Simulation summary

When the reaction NH3(g) → NH2* + H* (dissociative adsorption; NH2 goes to the Ga atom and H to the N atom) at two bonded surface atoms (bare Ga and bare N) on clean GaN(10-10) (1.32 nm² cell) is calculated with r2SCAN+rVV10, the net charge of the reacting Ga atom from Bader analysis of the transition state is 1.68 e and the net charge of the reacting H atom from Bader analysis of the transition state is 0.50 e.
When the reaction HfCl4 → HfCl3* + Cl* (dissociative adsorption) on bare β-Ga2O3(010) (1.37 nm² simulation cell) is calculated with r2SCAN+rVV10, the net charge of the reacting Ga atom from Bader analysis of the transition state is 1.88 e, the net charge of the reacting O atom from Bader analysis of the transition state is -1.32 e, the net charge of the reacting Hf atom from Bader analysis of the transition state is 2.53 e and the net charge of the reacting Cl atom from Bader analysis of the transition state is -0.60 e.
When the reaction GaMe3 → GaMe2* + Me* (GaMe3 = trimethylgallium) at a full inhibitor layer of aniline (bound by aniline → C6H6N* + ½ H2; 2.6 per nm²) on clean Mo(110) (1.54 nm² periodic slab model) is calculated with r2SCAN+rVV10 (remark: an unconfirmed saddle; the inhibitors move aside, over an unknown barrier), the qB(reacting Ga, TS) from Bader charge analysis is 0.83 e and the qB(reacting C, TS) from Bader charge analysis is -0.64 e.
We ran r2SCAN+rVV10 on the reaction NH2* + H* → NH3(g) (recombinative desorption) at two neighbouring top atoms (Al-NH2 and Ga-H) on GaN(0001) surface with spectator H adatoms away from the reaction site (θ(H) = 3/4, in-plane cell area 1.05 nm²) and found that its net charge of the reacting Ga atom from Bader analysis of the transition state is 0.95 e, its net charge of the reacting Al atom from Bader analysis of the transition state is 2.50 e, its net charge of the reacting H atom from Bader analysis of the transition state is 0.11 e and its net charge of the reacting N atom from Bader analysis of the transition state is -1.38 e.
When the reaction AsH3(g) → AsH2* + H* (dissociative adsorption; AsH2 goes to the Ga atom and H to the As atom) at two bonded surface atoms (bare Ga and bare As) on clean Al0.5Ga0.5As(110) surface (1.36 nm² simulation cell) is calculated with r2SCAN+rVV10 (remark: one random arrangement of the alloy), the net charge of the reacting Ga atom from Bader analysis of the transition state is 0.72 e and the net charge of the reacting H atom from Bader analysis of the transition state is 0.01 e.
When the reaction H* + H* → H2(g) (recombinative desorption) at two neighbouring top atoms (Sc-H and Ga-H) on GaN(0001) with adsorbed H (θ(H) = 3/4, in-plane cell area 1.05 nm²) is calculated with r2SCAN+rVV10, the net charge of the reacting Ga atom from Bader analysis of the transition state is 1.02 e and the net charge of the reacting Sc atom from Bader analysis of the transition state is 1.88 e.
We ran r2SCAN+rVV10 on the reaction NH3(g) + CH3* → NH2* + CH4(g) (exchange with a surface group; the molecule's H atom bonds to the surface group's C atom, and the rest of the molecule stays on the surface) at a surface Ga atom on otherwise clean Al0.25Ga0.75N(10-10) (a neighbouring N bears H, 1.29 nm² cell) (remark: one random arrangement of the alloy; the saddle covers only a later part of the step) and found that its net charge of the reacting Ga atom from Bader analysis of the transition state is 1.70 e, its net charge of the reacting C atom from Bader analysis of the transition state is -0.44 e, its net charge of the reacting N atom from Bader analysis of the transition state is -1.25 e and its net charge of the reacting H atom from Bader analysis of the transition state is 0.37 e.
We ran r2SCAN+rVV10 on the reaction H* + H* → H2(g) (recombinative desorption) at two bonded surface atoms (Ga-H and N-H) on otherwise bare Al0.5Ga0.5N(10-10) (1.27 nm² simulation cell) (remark: one random arrangement of the alloy) and found that its net charge of the reacting Ga atom from Bader analysis of the transition state is 1.64 e and its net charge of the reacting N atom from Bader analysis of the transition state is -2.08 e.
We ran r2SCAN+rVV10 on the reaction NH3(g) + CH3* → NH2* + CH4(g) (exchange with a surface group; the molecule's H atom bonds to the surface group's C atom, and the rest of the molecule stays on the surface) at a surface Ga atom on otherwise H-covered GaN(0001), with one Si atom in the nearest like top site that isn't bonded to the site (H on three top atoms in four, a neighbouring Ga bears H, 1.05 nm² cell) and found that its net charge of the reacting Ga atom from Bader analysis of the transition state is 1.64 e, its net charge of the reacting C atom from Bader analysis of the transition state is -0.47 e, its net charge of the reacting N atom from Bader analysis of the transition state is -1.26 e and its net charge of the reacting H atom from Bader analysis of the transition state is 0.34 e.
When the reaction H2(g) + CH3* → H* + CH4(g) (exchange with a surface group; the molecule's H atom bonds to the surface group's C atom, and the rest of the molecule stays on the surface) at a surface Ga atom on otherwise clean GaP(001)-2×4 with mixed dimers (a neighbouring P bears H, 2.36 nm² cell) is calculated with r2SCAN+rVV10, the net charge of the reacting Ga atom from Bader analysis of the transition state is 0.57 e and the net charge of the reacting C atom from Bader analysis of the transition state is -0.39 e.
We ran r2SCAN+rVV10 on the reaction Zn (adatom) + Ga (top layer) → Zn (top layer) + Ga (adatom) (an adatom's exchange into the top layer) on clean GaN(11-20) surface (1.14 nm² simulation cell) and found that its net charge of the reacting Ga atom from Bader analysis of the transition state is 0.71 e and its net charge of the reacting Zn atom from Bader analysis of the transition state is 0.95 e.
When the reaction NH3(g) → NH2* + H* (dissociative adsorption; NH2 goes to the Ga atom and H to the N atom) at two bonded surface atoms (bare Ga and bare N) on clean (10-10) face of GaN in which one indium atom occupies the nearest like surface site sharing no bond with the reaction site (1.32 nm² simulation cell) is calculated with r2SCAN+rVV10, the net charge of the reacting Ga atom from Bader analysis of the transition state is 1.68 e and the net charge of the reacting H atom from Bader analysis of the transition state is 0.50 e.
When the reaction NH3(g) + CH3* → NH2* + CH4(g) (exchange with a surface group; the molecule's H atom bonds to the surface group's C atom, and the rest of the molecule stays on the surface) at a surface Ga atom on (0001)-oriented GaN with an otherwise H-terminated surface and one Mg in place of the nearest top atom of the same kind that is not bound to the reacting site (fractional H surface coverage 0.75, Ga-H at a neighbouring site, slab supercell with 1.05 nm² surface area per side) is calculated with r2SCAN+rVV10 (remark: other bonds change too; the surface rearranged as it relaxed), the net charge of the reacting Ga atom from Bader analysis of the transition state is 1.64 e, the net charge of the reacting C atom from Bader analysis of the transition state is -0.44 e, the net charge of the reacting N atom from Bader analysis of the transition state is -1.26 e and the net charge of the reacting H atom from Bader analysis of the transition state is 0.35 e.
We ran r2SCAN+rVV10 on the reaction MoO2Cl2 → MoO2Cl* + Cl* (dissociative adsorption) on bare GaAs film surface, (110) orientation (1.35 nm² simulation cell) and found that its net charge of the reacting Ga atom from Bader analysis of the transition state is 0.89 e, its net charge of the reacting As atom from Bader analysis of the transition state is -0.72 e, its net charge of the reacting Mo atom from Bader analysis of the transition state is 2.21 e and its net charge of the reacting Cl atom from Bader analysis of the transition state is -0.62 e.
When the reaction O-GaCl2* + H2O → O-GaCl(OH)* + HCl (co-reactant's ligand exchange; following O-H* + GaCl3 → O-GaCl2* + HCl; the grafted Ga is bonded to one O and one OH of the surface) on non-crystalline InGaZnO4 bearing 6.9 surface OH groups per nm² (computational cell spanning 1.16 nm^2) is calculated with r2SCAN+rVV10 (remark: one patch of a glass that a learned potential made; charges from the smooth valence density), the atoms-in-molecules (Bader) charge on the reacting gallium in the activated complex is 1.84 e, the atoms-in-molecules (Bader) charge on the reacting chlorine in the activated complex is -0.60 e, the atoms-in-molecules (Bader) charge on the reacting oxygen in the activated complex is -1.23 e and the atoms-in-molecules (Bader) charge on the reacting hydrogen in the activated complex is 0.50 e.